Calculated properties

DFT-LDA run on MgY2Rh2 [Immm], at 1.5 GPa finished: volume = 19.4 Å³ per atom